Calculated properties

[DFT (r2SCAN)] Zn3Cu2Li (P-3m1, #164): total magnetic moment per atom = 0.00 μB/atom